Calculated properties

1. 1,2,4-triazole adsorbed on dried amorphous SiO2, with strained, exposed Si and 1.4 free OH per nm², adsorbed as the whole molecule, 0.69 per square nanometre: r²SCAN+rVV10 (remark: this method missed its lab check; one small patch, and a learned potential made the glass; the surface is metastable, as it has a lower form) adsorption energy (negative if bound) -1.75 eV
2. AlCl₃(ads) on surface-fluorinated α-phase Al₂O₃(0001) with 15.3 bridging F per 100 Å², adsorbed as the whole molecule, 0.73 per square nanometre: rev-vdW-DF2//r²SCAN+rVV10 (remark: not checked against measurements; counts from the monomer, though the vapour can be largely dimers) adsorption energy (negative if bound) -0.31 eV
3. SiCl<sub>4</sub>/Si(111):OH, with each top-layer Si bonded to a single OH, adsorbed as the whole molecule, 0.87 per square nanometre: RPBE-D3//r²SCAN+rVV10 (remark: not checked against measurements; an idealized termination) adsorption energy (negative if bound) -0.33 eV
4. thiophene adsorbed on amorphous HfO2 with 6.7 OH per nm², adsorbed as the whole molecule, 0.84 per square nanometre: RPBE-D3//r²SCAN+rVV10 (remark: not checked against measurements; one small patch, and a learned potential made the glass) adsorption energy (negative if bound) -0.75 eV